Simulation summary

crystal  space group  theory  result
calcite-type AlBO3  R-3c  GGA-PBEsol  static dielectric constant ε0 8.5
trigonal NiCo₂Fe₃  P-3m1  MACE-MPA-0 (machine-learned potential)  G_Hill 77.85 GPa; polycrystalline Young's modulus (Hill) 205.6 GPa; second-order elastic constant C11 337.4 GPa; second-order elastic constant C12 134.2 GPa; second-order elastic constant C13 99.50 GPa; second-order elastic constant C33 377.6 GPa